Calculated properties

formula & space group & case & method & remark & result \\
\hline
CuLa₃GeS₇ & P6₃ & Mg(La) center & HSE06 & further charges may be stable & transition level above valence band (0/-1) 0.49 eV; transition level below conduction band (0/-1) 2.22 eV \\
Mg₃As₂ (magnesium arsenide) & Ia3̄ & Sc(Mg) center & HSE06 & further charges may be stable & transition level above valence band (+1/0) 2.02 eV; transition level below conduction band (+1/0) 0.03 eV \\
Rh2O3(II)-type indium oxide & - & Mg(In) center & DD-RSH-CAM & - & transition level above valence band (+2/+1) 0.37 eV; transition level below conduction band (+2/+1) 2.99 eV; transition level above valence band (+1/-1) 1.94 eV; transition level below conduction band (+1/-1) 1.42 eV \\
InGaZnO4 & P2/m & N on O's site, an ordered alloy & r2SCAN & N_O(+5) may not be converged; N_O(+4) may not be converged & transition level above valence band (+5/+4) -0.74 eV \\
NbGaSr₂O₆ & I4/m & W(Nb) center & HSE06 & - & transition level above valence band (+1/0) 3.76 eV; transition level below conduction band (+1/0) 1.20 eV; transition level above valence band (0/-1) 4.33 eV; transition level below conduction band (0/-1) 0.63 eV \\
In₄AsP₃ & P4̄3m & Si(P) center & r2SCAN+rVV10 with HSE06 band edges & - & transition level above valence band (0/-1) 0.12 eV; transition level below conduction band (0/-1) 1.02 eV \\
LiAsF6 & R-3 & Li vacancy & r2SCAN with HSE06 band edges & further charges may be stable & transition level above valence band (0/-1) 2.93 eV; transition level below conduction band (0/-1) 5.44 eV \\
Mg6Se5S & C2/m & Se on S's site & DD-RSH-CAM & further charges may be stable & transition level above valence band (+2/0) 0.03 eV; transition level below conduction band (+2/0) 3.20 eV \\
Ca3Al2Si3O12 & Ia-3d & O vacancy & DD-RSH-CAM & further charges may be stable & transition level above valence band (+2/0) 5.06 eV; transition level below conduction band (+2/0) 4.12 eV; transition level above valence band (0/-1) 8.37 eV; transition level below conduction band (0/-1) 0.81 eV; transition level above valence band (-1/-2) 9.08 eV; transition level below conduction band (-1/-2) 0.10 eV \\
InVO₄ (indium vanadate) & Cmcm & Mg(In) center & DD-RSH-CAM & - & transition level above valence band (+1/0) 1.33 eV; transition level below conduction band (+1/0) 5.05 eV; transition level above valence band (0/-1) 1.86 eV; transition level below conduction band (0/-1) 4.51 eV \\
SnGe3O8 & Immm & Al on Ge's site, site 4f at 0.25 0.5 0 & r2SCAN with HSE06 band edges & further charges may be stable & transition level above valence band (0/-1) 0.86 eV; transition level below conduction band (0/-1) 2.41 eV \\
MgO & Fm-3m & Cl on O's site & HSE06 & further charges may be stable & transition level above valence band (+1/0) 6.49 eV; transition level below conduction band (+1/0) 0.05 eV \\
Mg3V2O8 & R-3m & Cl on O's site, site 18h at 0.15 0.85 0.58 & r2SCAN with HSE06 band edges & - & transition level above valence band (+1/0) 2.87 eV; transition level below conduction band (+1/0) 2.11 eV \\
cubic aluminum antimonide & - & Eu(Al) center & r2SCAN+rVV10 with HSE06 band edges & - & transition level above valence band (+1/0) 0.52 eV; transition level below conduction band (+1/0) 1.24 eV; transition level above valence band (0/-1) 0.68 eV; transition level below conduction band (0/-1) 1.08 eV \\
polar orthorhombic hafnium oxide & Pca2₁ & Hᵢ–V(O) & r2SCAN & the atom fills the vacancy & transition level above valence band (+3/+1) 1.57 eV; transition level above valence band (+1/-1) 4.25 eV \\
InAsS₃ & Pnma & V(As) center & r2SCAN+rVV10 with HSE06 band edges & further charges may be stable & transition level above valence band (+1/-1) 1.21 eV; transition level below conduction band (+1/-1) 0.45 eV; transition level above valence band (-1/-3) 1.25 eV; transition level below conduction band (-1/-3) 0.41 eV \\
wurtzite MgTe & P63mc & interstitial Te & DD-RSH-CAM & - & transition level above valence band (+2/+1) 0.77 eV; transition level below conduction band (+2/+1) 3.31 eV; transition level above valence band (+1/0) 0.86 eV; transition level below conduction band (+1/0) 3.21 eV; transition level above valence band (0/-2) 2.78 eV; transition level below conduction band (0/-2) 1.29 eV \\
Au₂ZnF₈ & P2₁/c & Auᵢ center & DD-RSH-CAM & - & transition level above valence band (+2/+1) 2.79 eV; transition level below conduction band (+2/+1) 4.33 eV; transition level above valence band (+1/-1) 5.17 eV; transition level below conduction band (+1/-1) 1.95 eV \\
Ga₅Bi₃O₁₂ & Ia3̄d & Oᵢ center & r2SCAN with HSE06 band edges & further charges may be stable & transition level above valence band (0/-2) 1.47 eV; transition level below conduction band (0/-2) 2.94 eV \\
In₂Te₃ (indium(III) telluride) & I4₁md & F(Te) center, crystallographic site 8b, atomic coordinates (0, 0.24, 0.23) & r2SCAN+rVV10 with HSE06 band edges & - & transition level above valence band (+1/-1) 0.84 eV; transition level below conduction band (+1/-1) 1.08 eV \\
W₂InCuO₈ & C2/c & Sn(In) center & r2SCAN with HSE06 band edges & further charges may be stable & transition level above valence band (+1/-1) 1.18 eV; transition level below conduction band (+1/-1) 0.51 eV \\
CdZn3S4 & P-43m & Al on Zn's site & r2SCAN with HSE06 band edges & - & transition level above valence band (+1/0) 2.90 eV; transition level below conduction band (+1/0) 0.03 eV \\
InSeO₄H & P1̄ & Oᵢ center & DD-RSH-CAM & further charges may be stable & transition level above valence band (0/-2) 5.10 eV; transition level below conduction band (0/-2) 1.79 eV \\
W₃Te₂Se₄ & P6̄m2 & Te(W) center, Wyckoff position 1a (0, 0, 0) & r2SCAN+rVV10 with HSE06 band edges & further charges may be stable & transition level above valence band (+2/+1) 0.20 eV; transition level below conduction band (+2/+1) 0.89 eV; transition level above valence band (+1/0) 0.46 eV; transition level below conduction band (+1/0) 0.63 eV; transition level above valence band (0/-1) 0.84 eV; transition level below conduction band (0/-1) 0.25 eV \\
Mg2SnSiP4 & I-4 & Ni on Sn's site & HSE06 & - & transition level above valence band (+1/0) 0.21 eV; transition level below conduction band (+1/0) 2.13 eV; transition level above valence band (0/-1) 0.61 eV; transition level below conduction band (0/-1) 1.73 eV; transition level above valence band (-1/-2) 1.41 eV; transition level below conduction band (-1/-2) 0.93 eV \\
BaPdTeO6 & P312 & N on O's site & HSE06 & - & transition level above valence band (0/-1) 2.55 eV; transition level below conduction band (0/-1) 0.77 eV \\
Ta4Co5As5 & I-4 & S on As's site, site 2c at 0 0.5 0.25 & HSE06 & - & transition level above valence band (+1/0) 1.83 eV; transition level below conduction band (+1/0) 0.05 eV \\
MgGe₂O₅ & P1̄ & Geᵢ center & HSE06 & further charges may be stable & transition level above valence band (+4/+2) 2.90 eV; transition level below conduction band (+4/+2) 1.76 eV; transition level above valence band (+2/0) 3.47 eV; transition level below conduction band (+2/0) 1.19 eV \\
ferroelectric lithium niobate & R3c & As(Nb) center & r2SCAN with HSE06 band edges & - & transition level above valence band (+4/+1) 1.14 eV; transition level below conduction band (+4/+1) 3.90 eV; transition level above valence band (+1/0) 1.22 eV; transition level below conduction band (+1/0) 3.82 eV; transition level above valence band (0/-2) 3.70 eV; transition level below conduction band (0/-2) 1.33 eV \\
BaAg2MgV2O8 & P-3 & Ba vacancy & r2SCAN with HSE06 band edges & further charges may be stable & transition level above valence band (-1/-2) 1.14 eV; transition level below conduction band (-1/-2) 3.29 eV \\
Ga₂TeSe₂ & I4₁md & Te(Ga) center & DD-RSH-CAM & From another starting structure this defect rearranged the whole cell, so a lower form exists, its energies are upper limits, and its levels may be wrong & transition level above valence band (+3/+2) 0.16 eV; transition level below conduction band (+3/+2) 2.79 eV; transition level above valence band (+2/+1) 0.28 eV; transition level below conduction band (+2/+1) 2.67 eV; transition level above valence band (+1/0) 0.95 eV; transition level below conduction band (+1/0) 2.00 eV \\
Cd₄Te₃S & Pmn2₁ & N(S) center & r2SCAN+rVV10 with HSE06 band edges & - & transition level above valence band (0/-1) 0.07 eV; transition level below conduction band (0/-1) 1.56 eV \\